Calculated properties

## O(2×2)/Ru(0001) surface with hcp-site O at 1/4 ML coverage, C atom (in C6H5S; bonded to H and 2 C, and to Ru of the surface; C-C 1.44 to 1.45 Å, C-surface Ru 2.20 Å; one of 3 alike) of reacted PhSH (split into C6H5S (on O and Ru) and H (on Ru)), θ = 0.99 nm⁻²
PBEsol ΔSCF on r2SCAN+rVV10 geometries results
remark: not checked against measurements; other products may be lower
core-level C 1s binding-energy shift (relative to C bonded to H and 2 C in gaseous PhSH, 1.39 and 1.39 Å from its heavy neighbours, after adding the adsorbate-free surface's work function): -1.10 eV

## (0001) surface of β-Si₃N₄ with NH₂ and NH coverages of 6.0 and 6.0 nm⁻², C atom (in a molecule with no bond to the surface; bonded to 2 O and C) of intact adsorbed acetic acid, θ = 0.67 nm⁻²
HSE06 ΔSCF on r2SCAN+rVV10 geometries results
remark: not checked against measurements; less sure, as electrons probably drifted into a level that the hole pulls down
C 1s core-level shift with respect to C bound to 2 O and another C in gaseous AcOH: -2.35 eV

## α-cristobalite SiO2(101) with 4.9 single silanols per nm², C atom (bonded to H and 2 C; one of 4 alike) of intact adsorbed ScCp3, coverage 0.61 per nm²
HSE06 ΔSCF on r2SCAN+rVV10 geometries results
remark: not checked against measurements; partly dissociated, with a bond stretched by over 18%
core-level C 1s binding-energy shift (relative to C bonded to H, 2 C and Sc in gaseous ScCp3): -1.19 eV

## uncovered (110) face of molybdenum, C atom (in C5H13O2Si; bonded to 2 H, C and Si) of reacted Si(nPr)(OMe)3 (split into C5H13O2Si (on Mo) and CH3O (on Mo)), θ = 0.65 nm⁻²
PBEsol ΔSCF on r2SCAN+rVV10 geometries results
remark: not checked against measurements; other products may be lower
core-level C 1s binding-energy shift (relative to C bonded to 2 H, C and Si in gaseous Si(nPr)(OMe)3, after adding the adsorbate-free surface's work function): -1.01 eV

## Si(100)-(2×1), with one OH and one H on each dimer, and every OH on the same side of the row, C atom (in C4F5; bonded to 2 C, and to Si of the surface) of reacted hexafluorobutadiene (split into C4F5 (on Si) and F (on Si)), coverage 0.85 per nm²
PBEsol ΔSCF on r2SCAN+rVV10 geometries results
remark: not checked against measurements; other products may be lower
core-level C 1s binding-energy shift (relative to C bonded to 2 C and F in gaseous C4F6): -4.67 eV

## hydroxylated monoclinic HfO₂ (1̄11) facet with 2.3 terminal OH and 2.3 μ-OH groups per nm², C atom (in C6H18HfN3O3; bonded to 2 H, N and O) of the adsorbed product of the step O-Hf(NMe2)3* + O3 → O-Hf(NMe2)2(NMeCH2-OOOH)* (earlier: Hf(NMe2)4 binds at O-H and loses NMe2 as HNMe2), θ = 0.76 nm⁻²
HSE06 ΔSCF on r2SCAN+rVV10 geometries results
remark: not checked against measurements; the product may have lower forms
ΔE_B(C 1s) vs. C bonded to 3 H and 1 N in Hf(NMe2)4(g): 0.88 eV

## pristine α-Al₂O₃(0001), C atom (bonded to H, N and C; one of 2 alike) of intact adsorbed pyridine, θ = 0.73 nm⁻²
r2SCAN ΔSCF on r2SCAN+rVV10 geometries results
remark: not checked against measurements; less sure, as electrons probably drifted into a level that the hole pulls down
core-level C 1s binding-energy shift (relative to C bonded to H, N and C in gaseous pyridine): 0.57 eV
final-state (screening) part of the C 1s shift (relative to C bonded to H, N and C in gaseous pyridine): -1.06 eV